Computed values

Compound, Method, Remark, Result
monolayer ZrS2 on HfN(100), r2SCAN+rVV10 with HSE06 band edges, "the sheet didn't stay whole; this method failed a lab check: a barrier's change between two contacts, against spectra", electron barrier 0.312 eV; hole barrier 1.67 eV
monoclinic Co2Al9 (101)/rhombohedral SmSI (0001) interface, r2SCAN+rVV10 with HSE06 band edges, this method failed a lab check: a barrier's change between two metals on one substrate; 4f levels left out, electron barrier 0.423 eV; hole barrier 2.75 eV
rhombohedral Sr2NBr (10-11) on cubic Si (100), r2SCAN+rVV10 with HSE06 band edges, -, valence offset (film less substrate) -0.886 eV; conduction offset (film less substrate) 0.877 eV
tetragonal HfO2 (100)/TiO2 (112) (I41/amd) interface, r2SCAN+rVV10, -, work of separation 1.30 J/m²; shortest distance across 1.72 Å; interface dipole -0.904 eV
hexagonal Be (10-11)/tetragonal PbTiO3 (100) interface, r2SCAN+rVV10, this method failed a lab check: work of separation, work of separation 1.45 J/m²
monoclinic SrNb2O6 (011) on monoclinic TaON (111), r2SCAN+rVV10 with HSE06 band edges, -, valence offset (film less substrate) -0.825 eV; conduction offset (film less substrate) 0.608 eV
fcc Pt (111)/tetragonal CdSnAs2 (110) interface, r2SCAN+rVV10, -, shortest distance across 2.34 Å; interface dipole 1.33 eV
SnSb2Te4/MoTe2 van der Waals heterostructure, r2SCAN+rVV10, -, binding energy 15.9 meV/Å²; spacing 3.75 Å; interface dipole 0.0334 eV